Simulation summary

Sb8SeSTe10 (space group P-1) | SCAN (remark: doubtful: it includes the strain energy of another functional's geometry) | energy of formation -0.11 eV/atom
ordered Al0.75Ga0.25Te (space group I-42m, #121) | HSE06 | computed band gap 0.00 eV
ordered In0.5Al1.5O3 (space group Cm, #8) | PBE | computed band gap 3.08 eV
ZrTi5N6 (space group C2/m, #12), neutral Va_N defect (next to 6 Ti), calculated in a cell of 24 atoms | r²SCAN+D3(BJ)-ATM | density of states within about 0.4 eV of the Fermi level 0.416 states/eV per atom
ScSbSeTe2 (space group Cm, #8), two-dimensional (2D) nanosheet, 1 layer thick | PBE+D3(BJ) | mean distance to the nearest neighbour 2.881 Å | height between the outermost atoms 6.900 Å | lattice constant a 3.899 Å | lattice constant b 13.79 Å
Au3Cu (space group Pm-3m, #221), (111) surface, 9.2 Å slab | PBEsol | surface energy 1.06 J/m2
Mg5S3Te2 (space group I-4m2), (100) surface, 8.6 Å film | PBEsol | electron affinity 3.19 eV
HfGeO4 (space group Cmmm, #65), at a (010) biaxial strain of -0.8%, indices referred to the ordered structure's axes | TPSS | computed widest gap near the Fermi level 1.901 eV | computed gap between filled and empty levels 1.901 eV
C14 YOs2 (space group P63/mmc), Sc substituting for Y, 25% Sc | PBEsol | density of states within about 0.4 eV of the Fermi level 0.919 states/eV per atom
ZrP (space group Fm-3m, #225), neutral Va_Zr defect, 32-atom cell, P-rich growth conditions | r2SCAN (remark: doubtful) | defect formation energy 0.01 eV
InAlO3 (space group R3m), (11-20) surface, 6.6 Å film | PBE | surface energy 1.13 J/m2
BiSb (space group P21/m), Pb substituting for Bi, 25% Pb | PBE | lattice constant a 4.852 Å | lattice constant b 4.413 Å | lattice constant c 6.445 Å | mean distance from the doped site to its 6 nearest neighbours 3.272 Å | change in volume per atom -1.245 %
La4N3H3 (space group P2/m, #10) | PBE (remark: doubtful) | hole mass (harmonic mean over directions) 1.253 m_e
CdZnS2 (space group R3m), (11-20) surface, 3.9 Å film | HSE06 | ionization energy 6.82 eV
SO6I2 (space group C2/c, #15), two-dimensional (2D) nanosheet, 2-layer | PBEsol | ionization energy 7.30 eV
InGaPAs (space group R3m), (11-20) surface, 4.1 Å film | SCAN (remark: doubtful: it includes the strain energy of another functional's geometry) | surface energy 0.52 J/m2